Calculated properties

crystal & space group & system & functional & E_form of a 5 nm particle from MLFF-relaxed slabs not re-relaxed in DFT [eV per atom] \\
\hline
cubic ScZrMo4 & F-43m & - & r2SCAN, with faces that a learned potential relaxed and DFT didn't & 0.333 \\
triclinic TlBiGe2O6 & P-1 & - & r2SCAN, with faces that a learned potential relaxed and DFT didn't & -1.461 \\
trigonal Ba2Y8Fe13 & P-3m1 & - & r2SCAN, with faces that a learned potential relaxed and DFT didn't & 0.244 \\
tetragonal Hf8PdZn2Tl2 & I4/mmm & - & r2SCAN, with faces that a learned potential relaxed and DFT didn't & 0.057 \\
Li5Ru4O12 & P2/m & - & r2SCAN, with faces that a learned potential relaxed and DFT didn't & -1.454 \\
tetragonal Ta4AgSe2 & I4/mmm & - & r2SCAN, with faces that a learned potential relaxed and DFT didn't & -0.136 \\
trigonal SrCu2GeSe4 & P3121 & face: (1 0 0) & r2SCAN+rVV10, with faces that a learned potential relaxed and DFT didn't & -0.691 \\
ZrSn2Se4 & Pnma & - & rev-vdW-DF2, with faces that a learned potential relaxed and DFT didn't & -0.728 \\
orthorhombic BiAs3O6 & P21212 & - & r2SCAN+rVV10, with faces that a learned potential relaxed and DFT didn't & -1.231 \\
orthorhombic La3O4(NO3) & Cmmm & - & r2SCAN, with faces that a learned potential relaxed and DFT didn't & -2.590 \\
tetragonal Li2SrCu2N2 & P4/mbm & - & r2SCAN, with faces that a learned potential relaxed and DFT didn't & -0.313 \\
tetragonal Rh2InP2 & I4/mmm & face: (0 0 1) & r2SCAN+rVV10, with faces that a learned potential relaxed and DFT didn't & -0.313 \\